Simulation summary

[r2SCAN+rVV10] MAB phase AlMo2B2 (space group Cmmm): magnetic moment per atom = 0.00 μB/atom
[r2SCAN] VTaCs2O6 (space group P21): magnetic moment per atom = 0.00 μB/atom
[BEEF-vdW] AgPt2Os2 (space group P-3m1): magnetic moment per atom = 0.00 μB/atom
[r2SCAN+D4] HfZrTe2O8 (space group Pnc2): magnetic moment per atom = 0.00 μB/atom
[r2SCAN] Na3ScV2O8 (space group P-3): magnetic moment per atom = 0.00 μB/atom
[r2SCAN] RbVO4H2 (space group Fdd2): magnetic moment per atom = 0.00 μB/atom
[r2SCAN+rVV10] SnSiS3 (space group Pnma): magnetic moment per atom = 0.00 μB/atom
[r2SCAN] ZnCu2Mg2Ge (space group C2/m): magnetic moment per atom = 0.00 μB/atom
[r2SCAN+rVV10] wolframite NbInO4: magnetic moment per atom = 0.00 μB/atom
[r2SCAN+rVV10] zinc-blende MgSe (space group F-43m): magnetic moment per atom = 0.00 μB/atom
[vdW-DF3-opt2] CsAs4O6Cl (space group P6/mmm): magnetic moment per atom = 0.00 μB/atom
[r2SCAN] InThPo (space group P-3m1): magnetic moment per atom = 0.00 μB/atom
[r2SCAN+rVV10] SrNaPO4 (space group C2/m): magnetic moment per atom = 0.00 μB/atom
[r2SCAN] VZrAs (space group I4/mmm): magnetic moment per atom = 0.00 μB/atom
[r2SCAN] Ba2H3Br (space group P-3m1): magnetic moment per atom = 0.00 μB/atom
[rev-vdW-DF2] Na2TeBr6 (space group R-3): magnetic moment per atom = 0.00 μB/atom
[r2SCAN] Ba2ScGaO5 (space group P63/mmc): magnetic moment per atom = 0.00 μB/atom
[r2SCAN] Li2BaPd2 (space group I4/mmm): magnetic moment per atom = 0.00 μB/atom
[PBE] BeAu2 (space group I4/mmm): magnetic moment per atom = 0.00 μB/atom
[r2SCAN+rVV10] PbHgCl6 (space group C2): magnetic moment per atom = 0.00 μB/atom
[r2SCAN+rVV10] Ca2RuH6 (space group Fm-3m): magnetic moment per atom = 0.00 μB/atom
[optB86b-vdW] TlSbF6 (space group R-3): magnetic moment per atom = 0.00 μB/atom
[r2SCAN] Ni7CuSb2 (space group C2/m): magnetic moment per atom = 0.00 μB/atom
[r2SCAN+rVV10] LiPO3 (space group Cc): magnetic moment per atom = 0.00 μB/atom